Relaxed structures from a DFT study of SiH2CH3 adsorbed on Si-terminated IrSi(011) (axes b < a < c) precovered with 7.6 Si per nm²

They can include metastable forms and reference structures, such as a clean host or a free molecule. Learned potentials proposed many of the starting structures, and made any amorphous part.

A slab (CH5Ir48Si61), relaxed in rev-vdW-DF2 with the first 48 atoms held:
115
Lattice="13.176 0 0 -5.5698 11.9409 0 0 0 25" pbc="T T F"
Si 6.923 2.416 6
Si -0.296 2.818 6
Si 2.237 5.401 6
Si 8.194 5.803 6
Si -2.449 8.386 6
Si 3.507 8.788 6
Si 6.04 11.371 6
Si -1.179 11.774 6
Ir 0.398 0.6 6.788
Ir 4.62 2.107 6.788
Ir 8.888 3.585 6.788
Ir -0.066 5.092 6.788
Ir 4.201 6.571 6.788
Ir 8.423 8.078 6.788
Ir -0.485 9.556 6.788
Ir 3.737 11.063 6.788
Ir 6.696 0.194 7.05
Ir 10.963 1.672 7.05
Ir 2.009 3.179 7.05
Ir 6.277 4.657 7.05
Ir -2.677 6.164 7.05
Ir 1.59 7.643 7.05
Ir 5.812 9.15 7.05
Ir -3.096 10.628 7.05
Si 2.703 0.961 7.837
Si 8.66 1.364 7.837
Si 11.193 3.947 7.837
Si 3.973 4.349 7.837
Si 6.506 6.932 7.837
Si -0.713 7.334 7.837
Si 1.82 9.917 7.837
Si 7.777 10.319 7.837
Si 12.434 0.724 8.916
Si 5.215 1.126 8.916
Si 7.747 3.709 8.916
Si 0.528 4.111 8.916
Si 3.061 6.694 8.916
Si 9.018 7.096 8.916
Si -1.625 9.68 8.916
Si 4.331 10.082 8.916
Ir 10.131 0.415 9.704
Ir 1.222 1.894 9.704
Ir 5.444 3.401 9.704
Ir 9.712 4.879 9.704
Ir 0.758 6.386 9.704
Ir 5.025 7.864 9.704
Ir -3.929 9.371 9.704
Ir 0.339 10.849 9.704
Ir 2.849 4.505 9.943
Ir 7.534 1.513 9.952
Ir -1.381 2.988 10.038
Ir 7.117 5.973 10.024
Ir -1.84 7.489 9.959
Ir 2.423 8.952 10.027
Ir 6.654 10.472 9.968
Ir -2.267 11.936 10.031
Si 3.53 2.293 10.72
Si 9.509 2.648 10.725
Si -1.168 5.284 10.741
Si 4.839 5.628 10.698
Si 7.321 8.27 10.742
Si 0.139 8.614 10.726
Si 2.636 11.251 10.727
Si -4.544 11.598 10.748
Si 0.074 2.003 11.826
Si 6.036 2.477 11.827
Si 8.566 4.991 11.817
Si 1.332 5.473 11.823
Si 3.874 7.974 11.8
Si -3.346 8.484 11.845
Si -0.841 10.955 11.813
Si 5.152 11.424 11.815
Ir 6.736 0.226 12.543
Ir 2.074 3.231 12.49
Ir -2.63 6.215 12.569
Ir 5.858 9.212 12.6
Ir 10.954 1.691 12.809
Ir 8.322 2.72 12.842
Ir 6.299 4.684 12.85
Ir 3.637 5.712 12.774
Ir -1.066 8.705 12.827
Ir 4.079 1.218 12.88
Ir -0.594 4.205 12.883
Ir 7.893 7.21 12.889
Ir 1.592 7.665 12.867
Ir 3.193 10.164 12.875
Ir -3.102 10.672 12.941
Ir 7.449 11.721 12.863
Si 10.276 3.983 13.601
Si 5.576 6.944 13.564
Si 0.885 9.956 13.585
Si 1.766 1.067 13.672
Si 4.415 3.452 13.704
Si -0.277 6.428 13.737
Si 8.177 9.441 13.733
Si 9.098 0.434 13.761
Si 5.391 0.15 14.637
Si 0.805 3.182 14.626
Si 4.422 9.005 14.64
Si 9.208 6.135 14.652
Si 11.782 0.68 14.768
Si 7.508 3.999 14.815
Si 2.853 6.951 14.776
Si -1.848 9.937 14.842
Si 7.415 1.458 14.972
Si 2.783 4.474 14.952
Si -1.924 7.41 15.009
Si 6.42 10.23 15.043
H -1.42 3.143 16.8
Si 11.919 1.657 16.909
H 9.542 1.162 17.497
H 0.067 1.337 17.528
C 10.521 0.924 17.939
H 5.041 11.77 18.003
H 10.55 1.334 18.96

A slab (CH5Ir48Si61), relaxed in rev-vdW-DF2 with the first 48 atoms held:
115
Lattice="13.176 0 0 -5.5698 11.9409 0 0 0 25" pbc="T T F"
Si 6.923 2.416 6
Si -0.296 2.818 6
Si 2.237 5.401 6
Si 8.194 5.803 6
Si -2.449 8.386 6
Si 3.507 8.788 6
Si 6.04 11.371 6
Si -1.179 11.774 6
Ir 0.398 0.6 6.788
Ir 4.62 2.107 6.788
Ir 8.888 3.585 6.788
Ir -0.066 5.092 6.788
Ir 4.201 6.571 6.788
Ir 8.423 8.078 6.788
Ir -0.485 9.556 6.788
Ir 3.737 11.063 6.788
Ir 6.696 0.194 7.05
Ir 10.963 1.672 7.05
Ir 2.009 3.179 7.05
Ir 6.277 4.657 7.05
Ir -2.677 6.164 7.05
Ir 1.59 7.643 7.05
Ir 5.812 9.15 7.05
Ir -3.096 10.628 7.05
Si 2.703 0.961 7.837
Si 8.66 1.364 7.837
Si 11.193 3.947 7.837
Si 3.973 4.349 7.837
Si 6.506 6.932 7.837
Si -0.713 7.334 7.837
Si 1.82 9.917 7.837
Si 7.777 10.319 7.837
Si 12.434 0.724 8.916
Si 5.215 1.126 8.916
Si 7.747 3.709 8.916
Si 0.528 4.111 8.916
Si 3.061 6.694 8.916
Si 9.018 7.096 8.916
Si -1.625 9.68 8.916
Si 4.331 10.082 8.916
Ir 10.131 0.415 9.704
Ir 1.222 1.894 9.704
Ir 5.444 3.401 9.704
Ir 9.712 4.879 9.704
Ir 0.758 6.386 9.704
Ir 5.025 7.864 9.704
Ir -3.929 9.371 9.704
Ir 0.339 10.849 9.704
Ir 2.849 4.506 9.944
Ir 7.534 1.514 9.952
Ir -1.379 2.989 10.038
Ir 7.116 5.973 10.023
Ir -1.84 7.488 9.961
Ir 2.423 8.953 10.029
Ir 6.654 10.472 9.964
Ir -2.268 11.936 10.033
Si 3.531 2.293 10.721
Si 9.509 2.648 10.723
Si -1.167 5.284 10.743
Si 4.839 5.628 10.701
Si 7.322 8.27 10.738
Si 0.138 8.615 10.727
Si 2.637 11.251 10.728
Si -4.546 11.598 10.754
Si 0.08 2.007 11.828
Si 6.038 2.481 11.829
Si 8.566 4.997 11.815
Si 1.336 5.478 11.825
Si 3.874 7.974 11.8
Si -3.343 8.487 11.845
Si -0.838 10.958 11.814
Si 5.157 11.428 11.814
Ir 6.739 0.228 12.544
Ir 2.079 3.236 12.492
Ir -2.627 6.218 12.578
Ir 5.862 9.215 12.591
Ir 10.96 1.698 12.805
Ir 8.326 2.719 12.843
Ir 3.641 5.716 12.78
Ir -1.064 8.709 12.831
Ir 4.084 1.222 12.883
Ir -0.588 4.211 12.888
Ir 6.304 4.688 12.853
Ir 7.894 7.213 12.887
Ir 1.594 7.67 12.869
Ir 3.196 10.166 12.875
Ir -3.099 10.676 12.941
Ir 7.454 11.73 12.874
Si 10.276 3.986 13.581
Si 5.58 6.949 13.566
Si 0.888 9.961 13.586
Si 1.772 1.07 13.679
Si 4.421 3.454 13.707
Si -0.274 6.434 13.741
Si 8.181 9.444 13.73
Si 9.104 0.436 13.764
Si 5.401 0.159 14.639
Si 0.816 3.177 14.628
Si 4.426 9.001 14.636
Si 9.2 6.147 14.653
Si 11.75 0.679 14.777
Si 7.524 4.007 14.811
Si 2.847 6.956 14.782
Si -1.843 9.944 14.844
Si 7.427 1.466 14.982
Si 2.788 4.476 14.953
Si -1.925 7.417 15.015
Si 6.42 10.231 15.032
H -1.339 4.075 16.558
H 10.191 3.412 16.746
Si 11.867 1.588 16.954
C 11.227 3.349 17.115
H 0.074 1.423 17.498
H 10.961 0.681 17.734
H 11.223 3.641 18.177

A slab (CH5Ir48Si61), relaxed in rev-vdW-DF2 with the first 48 atoms held:
115
Lattice="13.176 0 0 -5.5698 11.9409 0 0 0 25" pbc="T T F"
Si 6.923 2.416 6
Si -0.296 2.818 6
Si 2.237 5.401 6
Si 8.194 5.803 6
Si -2.449 8.386 6
Si 3.507 8.788 6
Si 6.04 11.371 6
Si -1.179 11.774 6
Ir 0.398 0.6 6.788
Ir 4.62 2.107 6.788
Ir 8.888 3.585 6.788
Ir -0.066 5.092 6.788
Ir 4.201 6.571 6.788
Ir 8.423 8.078 6.788
Ir -0.485 9.556 6.788
Ir 3.737 11.063 6.788
Ir 6.696 0.194 7.05
Ir 10.963 1.672 7.05
Ir 2.009 3.179 7.05
Ir 6.277 4.657 7.05
Ir -2.677 6.164 7.05
Ir 1.59 7.643 7.05
Ir 5.812 9.15 7.05
Ir -3.096 10.628 7.05
Si 2.703 0.961 7.837
Si 8.66 1.364 7.837
Si 11.193 3.947 7.837
Si 3.973 4.349 7.837
Si 6.506 6.932 7.837
Si -0.713 7.334 7.837
Si 1.82 9.917 7.837
Si 7.777 10.319 7.837
Si 12.434 0.724 8.916
Si 5.215 1.126 8.916
Si 7.747 3.709 8.916
Si 0.528 4.111 8.916
Si 3.061 6.694 8.916
Si 9.018 7.096 8.916
Si -1.625 9.68 8.916
Si 4.331 10.082 8.916
Ir 10.131 0.415 9.704
Ir 1.222 1.894 9.704
Ir 5.444 3.401 9.704
Ir 9.712 4.879 9.704
Ir 0.758 6.386 9.704
Ir 5.025 7.864 9.704
Ir -3.929 9.371 9.704
Ir 0.339 10.849 9.704
Ir 2.849 4.505 9.942
Ir 7.534 1.514 9.952
Ir -1.381 2.988 10.041
Ir 7.116 5.973 10.024
Ir -1.84 7.489 9.96
Ir 2.423 8.953 10.028
Ir 6.654 10.473 9.967
Ir -2.267 11.935 10.032
Si 3.531 2.293 10.719
Si 9.509 2.648 10.725
Si -1.168 5.285 10.74
Si 4.838 5.628 10.699
Si 7.321 8.27 10.741
Si 0.138 8.614 10.727
Si 2.637 11.251 10.728
Si -4.544 11.598 10.747
Si 0.074 2.002 11.826
Si 6.036 2.478 11.828
Si 8.566 4.991 11.816
Si 1.333 5.475 11.823
Si 3.874 7.974 11.8
Si -3.345 8.485 11.845
Si -0.839 10.956 11.813
Si 5.153 11.428 11.817
Ir 6.737 0.227 12.542
Ir 2.075 3.232 12.486
Ir -2.629 6.215 12.571
Ir 5.859 9.213 12.598
Ir 10.957 1.693 12.822
Ir 8.322 2.72 12.839
Ir 3.637 5.713 12.776
Ir -1.065 8.707 12.83
Ir 4.08 1.219 12.881
Ir -0.595 4.205 12.882
Ir 6.299 4.685 12.852
Ir 7.893 7.209 12.888
Ir 1.592 7.666 12.868
Ir 3.193 10.165 12.876
Ir -3.1 10.672 12.94
Ir 7.451 11.721 12.863
Si 10.274 3.984 13.601
Si 5.577 6.946 13.563
Si 0.885 9.959 13.587
Si 1.766 1.067 13.671
Si 4.415 3.452 13.703
Si -0.277 6.429 13.738
Si 8.179 9.44 13.733
Si 9.095 0.436 13.761
Si 5.398 0.156 14.637
Si 0.81 3.191 14.618
Si 4.423 9.001 14.64
Si 9.206 6.137 14.653
Si 11.793 0.681 14.774
Si 7.511 3.997 14.813
Si 2.852 6.954 14.778
Si -1.847 9.942 14.845
Si 7.422 1.461 14.982
Si 2.788 4.479 14.956
Si -1.925 7.412 15.009
Si 6.419 10.23 15.039
Si 12.094 1.559 16.938
H -1.181 3.052 16.956
H 1.39 1.341 17.216
C 0.507 0.923 17.72
H 10.917 1.014 17.695
H -5.013 11.767 17.652
H 0.544 1.202 18.784

A slab (CH5Ir48Si61), relaxed in rev-vdW-DF2 with the first 48 atoms held:
115
Lattice="13.176 0 0 -5.5698 11.9409 0 0 0 25" pbc="T T F"
Si 6.923 2.416 6
Si -0.296 2.818 6
Si 2.237 5.401 6
Si 8.194 5.803 6
Si -2.449 8.386 6
Si 3.507 8.788 6
Si 6.04 11.371 6
Si -1.179 11.774 6
Ir 0.398 0.6 6.788
Ir 4.62 2.107 6.788
Ir 8.888 3.585 6.788
Ir -0.066 5.092 6.788
Ir 4.201 6.571 6.788
Ir 8.423 8.078 6.788
Ir -0.485 9.556 6.788
Ir 3.737 11.063 6.788
Ir 6.696 0.194 7.05
Ir 10.963 1.672 7.05
Ir 2.009 3.179 7.05
Ir 6.277 4.657 7.05
Ir -2.677 6.164 7.05
Ir 1.59 7.643 7.05
Ir 5.812 9.15 7.05
Ir -3.096 10.628 7.05
Si 2.703 0.961 7.837
Si 8.66 1.364 7.837
Si 11.193 3.947 7.837
Si 3.973 4.349 7.837
Si 6.506 6.932 7.837
Si -0.713 7.334 7.837
Si 1.82 9.917 7.837
Si 7.777 10.319 7.837
Si 12.434 0.724 8.916
Si 5.215 1.126 8.916
Si 7.747 3.709 8.916
Si 0.528 4.111 8.916
Si 3.061 6.694 8.916
Si 9.018 7.096 8.916
Si -1.625 9.68 8.916
Si 4.331 10.082 8.916
Ir 10.131 0.415 9.704
Ir 1.222 1.894 9.704
Ir 5.444 3.401 9.704
Ir 9.712 4.879 9.704
Ir 0.758 6.386 9.704
Ir 5.025 7.864 9.704
Ir -3.929 9.371 9.704
Ir 0.339 10.849 9.704
Ir 6.652 10.476 9.943
Ir 3.313 0.003 10.024
Ir 7.532 1.518 9.96
Ir -1.38 2.982 10.028
Ir 2.851 4.502 9.967
Ir 7.106 5.965 10.032
Ir -1.838 7.484 9.952
Ir 2.422 8.958 10.04
Si 3.518 2.299 10.741
Si 9.511 2.644 10.727
Si -1.167 5.28 10.727
Si 4.829 5.628 10.748
Si 7.334 8.263 10.719
Si 0.136 8.618 10.725
Si 2.635 11.255 10.741
Si -4.535 11.598 10.698
Si 0.07 2.004 11.8
Si 6.027 2.514 11.845
Si 8.533 4.985 11.813
Si 1.35 5.456 11.816
Si 3.878 7.973 11.826
Si -3.337 8.449 11.828
Si -0.807 10.962 11.816
Si 5.136 11.445 11.823
Ir -2.636 6.197 12.541
Ir 5.878 9.203 12.488
Ir 6.743 0.245 12.57
Ir 2.056 3.243 12.599
Ir 8.308 2.737 12.83
Ir 1.583 7.663 12.82
Ir -1.051 8.691 12.839
Ir 7.44 11.683 12.775
Ir 4.09 1.239 12.888
Ir 10.965 1.696 12.868
Ir -0.61 4.194 12.876
Ir 6.272 4.702 12.94
Ir 3.648 5.751 12.864
Ir 7.883 7.189 12.882
Ir 3.208 10.175 12.883
Ir -3.074 10.655 12.851
Si 1.774 0.976 13.563
Si 10.258 3.988 13.586
Si 0.901 9.955 13.6
Si 9.096 0.459 13.738
Si 4.375 3.47 13.733
Si 5.569 7.038 13.672
Si 8.218 9.423 13.703
Si -0.278 6.406 13.76
Si 0.62 3.031 14.64
Si 9.201 6.126 14.637
Si 4.612 9.162 14.62
Si 5.402 0.166 14.653
Si 12.225 0.984 14.777
Si 7.525 3.971 14.845
Si 2.416 6.651 14.774
Si -1.862 9.968 14.813
Si 7.447 1.442 15.008
Si 2.616 4.26 15.041
Si -1.951 7.431 14.981
Si 6.591 10.45 14.956
Si 2.685 7.543 16.936
H 2.573 9.036 16.94
H 5.153 7.357 17.259
H 4.332 5.835 17.691
H 1.5 6.996 17.679
C 4.267 6.932 17.751
H 4.281 7.218 18.813

A slab (CH5Ir48Si61), relaxed in rev-vdW-DF2 with the first 48 atoms held:
115
Lattice="13.176 0 0 -5.5698 11.9409 0 0 0 25" pbc="T T F"
Si 6.923 2.416 6
Si -0.296 2.818 6
Si 2.237 5.401 6
Si 8.194 5.803 6
Si -2.449 8.386 6
Si 3.507 8.788 6
Si 6.04 11.371 6
Si -1.179 11.774 6
Ir 0.398 0.6 6.788
Ir 4.62 2.107 6.788
Ir 8.888 3.585 6.788
Ir -0.066 5.092 6.788
Ir 4.201 6.571 6.788
Ir 8.423 8.078 6.788
Ir -0.485 9.556 6.788
Ir 3.737 11.063 6.788
Ir 6.696 0.194 7.05
Ir 10.963 1.672 7.05
Ir 2.009 3.179 7.05
Ir 6.277 4.657 7.05
Ir -2.677 6.164 7.05
Ir 1.59 7.643 7.05
Ir 5.812 9.15 7.05
Ir -3.096 10.628 7.05
Si 2.703 0.961 7.837
Si 8.66 1.364 7.837
Si 11.193 3.947 7.837
Si 3.973 4.349 7.837
Si 6.506 6.932 7.837
Si -0.713 7.334 7.837
Si 1.82 9.917 7.837
Si 7.777 10.319 7.837
Si 12.434 0.724 8.916
Si 5.215 1.126 8.916
Si 7.747 3.709 8.916
Si 0.528 4.111 8.916
Si 3.061 6.694 8.916
Si 9.018 7.096 8.916
Si -1.625 9.68 8.916
Si 4.331 10.082 8.916
Ir 10.131 0.415 9.704
Ir 1.222 1.894 9.704
Ir 5.444 3.401 9.704
Ir 9.712 4.879 9.704
Ir 0.758 6.386 9.704
Ir 5.025 7.864 9.704
Ir -3.929 9.371 9.704
Ir 0.339 10.849 9.704
Ir 6.642 10.462 9.934
Ir 7.535 1.517 9.955
Ir -1.378 2.989 10.037
Ir 2.847 4.501 9.962
Ir 7.111 5.967 10.027
Ir -1.836 7.493 9.955
Ir 2.423 8.954 10.03
Ir -2.274 11.936 10.034
Si 3.524 2.291 10.731
Si 9.515 2.643 10.725
Si -1.164 5.289 10.717
Si 4.831 5.625 10.727
Si 7.329 8.27 10.719
Si 0.143 8.615 10.732
Si 2.645 11.253 10.731
Si -4.57 11.593 10.765
Si 0.08 2.011 11.803
Si 6.035 2.493 11.831
Si 8.554 4.98 11.806
Si 1.349 5.486 11.829
Si 3.868 7.975 11.81
Si -3.338 8.473 11.831
Si -0.822 10.96 11.812
Si 5.177 11.455 11.831
Ir 6.755 0.235 12.548
Ir -2.624 6.211 12.537
Ir 5.881 9.201 12.546
Ir 2.068 3.225 12.568
Ir 8.315 2.736 12.829
Ir 3.628 5.721 12.824
Ir 7.897 7.177 12.849
Ir -1.058 8.713 12.833
Ir 4.106 1.225 12.889
Ir 10.983 1.727 12.871
Ir -0.591 4.225 12.854
Ir 6.287 4.692 12.883
Ir 1.6 7.685 12.887
Ir 3.221 10.181 12.879
Ir -3.089 10.661 12.921
Ir 7.453 11.715 12.928
Si 1.81 1.022 13.588
Si 10.262 4.007 13.581
Si 5.59 6.971 13.585
Si 0.903 9.969 13.594
Si 9.122 0.468 13.74
Si 4.41 3.458 13.732
Si -0.279 6.442 13.726
Si 8.235 9.375 13.755
Si 5.424 0.155 14.65
Si 0.752 3.239 14.628
Si 9.21 6.133 14.632
Si 4.512 9.081 14.634
Si 12.315 1.182 14.753
Si 7.511 3.99 14.83
Si 2.842 6.976 14.816
Si -1.848 9.947 14.85
Si 6.547 10.343 14.948
Si 7.45 1.453 14.983
Si -1.936 7.419 14.991
Si 2.798 4.47 15.051
H 10.277 3.398 16.755
Si 11.713 1.378 17.019
H -1.213 3.872 17.09
H 10.599 0.426 17.316
C 11.173 3.15 17.347
H -0.266 1.004 17.835
H 10.922 3.277 18.411
